DFT results

## Sc8PdIn3 (space group P63mc)
r2SCAN results
energy of formation: -0.52 eV/atom

## CeLaO$_2$Cl$_2$ (space group No. 99)
r2SCAN+U results
effective density of valence states at 300 K: 9.1e+20 per cm³
distance to the next valence band of its spin: 2.70 eV
distance to the valence top of the other spin: 2.70 eV

## IrPb$_2$KO$_6$ (space group No. 58)
HSE06 results
computed band gap: 0.00 eV

## BiCo$_6$Zr$_{12}$ (space group No. 204)
r2SCAN results
volume: 19.5 Å³/atom

## Ag$_2$CeTl$_2$Se$_4$ (space group No. 12)
r2SCAN+rVV10 results
hole mass (along b): 0.75 m_e
hole mass (at 21° from [10−1]): 3.7 m_e
hole mass (at 17° from [101]): 6.8 m_e

## SnY$_4$GeN (space group No. 63)
r2SCAN results
net spin moment (with spin-orbit coupling): 0.49 μB per formula unit

## Y$_8$SiAs$_4$S$_3$ (space group No. 166)
r2SCAN results
states at the Fermi level per eV per atom of its element (Y 4d): 0.34
states at the Fermi level per eV per atom of its element (Si 3p): 0.14
states at the Fermi level per eV per atom of its element (As 4s): 0.002
states at the Fermi level per eV per atom of its element (As 4p): 0.070
states at the Fermi level per eV per atom of its element (S 3p): 0.043

## Ag$_2$Na$_2$Br$_5$ (space group No. 46)
r2SCAN+rVV10 results
energy of formation: -0.94 eV/atom

## PbAgSF (space group No. 129)
r2SCAN results
electrons per atom (filled shells, S 3p): 4.9
band centre from the valence band top (filled shells, S 3p): -2.37 eV
electrons per atom (filled shells, F 2p): 5.6
band centre from the valence band top (filled shells, F 2p): -4.95 eV

## Be3(PO4)2·2H2O (space group C2/c)
r2SCAN results
field gradient Vzz (P): 2.90 ×10²¹ V/m²
field gradient's asymmetry (P): 0.35

## ZrNi2Ge3 (space group I4/mmm)
r2SCAN results
electrons per atom (filled shells, Zr 4d): 3.1
band centre from the Fermi level (filled shells, Zr 4d): -2.50 eV
electrons per atom (filled shells, Ni 3d): 8.9
band centre from the Fermi level (filled shells, Ni 3d): -2.56 eV
electrons per atom (filled shells, Ge 4s): 1.4
band centre from the Fermi level (filled shells, Ge 4s): -9.49 eV

## Pt$_3$PdSe$_8$ (space group No. 166)
r2SCAN+rVV10 results
mean Bader basin volume (Pd): 15.5 Å³
mean Bader basin volume (Pt): 17.5 Å³
mean Bader basin volume (Se): 25.3 Å³

## AuPdCa$_2$P$_2$ (space group No. 187)
r2SCAN results
interband ε2 (0.5 eV): 0.21
interband ε2 (0.75 eV): 15
interband ε2 (1 eV): 15
interband ε2 (1.25 eV): 8.3
interband ε2 (1.5 eV): 6.6
interband ε2 (2 eV): 9.2

## AuCu$_4$Si (space group No. 74)
r2SCAN results
states at Fermi level with spin-orbit coupling: 0.30 per eV per atom

## LiIrF5 (space group C2/c)
r2SCAN results
energy above hull: 18 meV/atom
cohesive energy: 3.97 eV/atom
density: 5.41 g/cm³
formation energy with spin-orbit coupling: -2.122 eV/atom
cohesive energy with spin-orbit coupling: 3.89 eV/atom

## AuTa$_2$Ti (space group No. 99)
r2SCAN results
interband ε2 (3 eV): 14
interband ε2 (5 eV): 9.4

## AlZnLa$_2$ (space group No. 25)
r2SCAN results
field gradient Vzz (Zn): 1.54 ×10²¹ V/m²
field gradient's asymmetry (Zn): 0.09
quadrupole coupling size (Zn): 4.56 MHz
highest NQR line (Zn): 1.36 MHz
field gradient Vzz (Al): 1.16 ×10²¹ V/m²
field gradient's asymmetry (Al): 0.32

## Y2C (space group P63/mmc)
r2SCAN results
remark: elastically unstable
elastic constant (C11): 160 GPa
elastic constant (C12): 43.5 GPa
elastic constant (C13): 3.0 GPa
elastic constant (C33): 118 GPa
elastic constant (C44): -4.9 GPa

## V$_4$Mn$_2$Ba$_3$O$_{14}$F$_2$ (space group No. 12)
r2SCAN+U results
shear modulus: 30.4 GPa
Young's modulus: 77.5 GPa
Poisson ratio: 0.28
density: 4.49 g/cm³
hydrostatic bulk modulus: 54.9 GPa
universal anisotropy index: 0.74

## Ta6Fe5Ni (space group Immm)
r2SCAN results
site moments (Ni): -0.47 μB

## VSrBaF$_6$ (space group No. 163)
r2SCAN+U results
electrons per atom (filled shells, Ba 5p): 5.9
band centre from the valence band top (filled shells, Ba 5p): -13.31 eV
electrons per atom (filled shells, V 3d): 3.4
band centre from the valence band top (filled shells, V 3d): -0.76 eV
electrons per atom (filled shells, F 2p): 5.7
band centre from the valence band top (filled shells, F 2p): -5.92 eV

## Mn9Fe4O24 (space group Cm)
r2SCAN+U results
nearest neighbours (Mn–O): 1.82 Å
nearest neighbours (Fe–O): 1.87 Å

## CuCoLaGe$_2$ (space group No. 119)
r2SCAN results
mean Bader charge (La): 1.51 e
mean Bader charge (Co): -0.07 e
mean Bader charge (Cu): -0.19 e
mean Bader charge (Ge): -0.62 e

## RhScSb (space group No. 216)
r2SCAN results
states at the Fermi level: 0.86 per eV per atom